First-principles data

| compound | symmetry | system | theory | result |
|---|---|---|---|---|
| NbSSe | R3m, rhombohedral | biaxially strained by +0.8% in the (0001) plane | r2SCAN | electronic density of states near the Fermi level (within about 0.2 eV) 0.883 states/eV per atom; mean carrier speed at the Fermi energy 2.304 10⁵ m/s |
| C15 Pd2Ca | - | under 1.5 GPa | PBE+SOC | electronic density of states near the Fermi level (within about 0.2 eV) 0.571 states/eV per atom |
| PdNi6 | Immm | +1.6% biaxial strain in the (010) plane | PBEsol | electronic density of states near the Fermi level (within about 0.2 eV) 1.657 states/eV per atom; spin polarization near the Fermi level -79.96 %; largest local magnetic moment (spin contribution) 0.669 Bohr magnetons; strain energy per atom 3.483 meV atom⁻¹; average of the two in-plane principal stresses (tension taken as positive) 3.099 GPa |
| AlBNP | P3m1, trigonal | - | rev-vdW-DF2 | electronic density of states near the Fermi level (within about 0.2 eV) 0.130 states/eV per atom |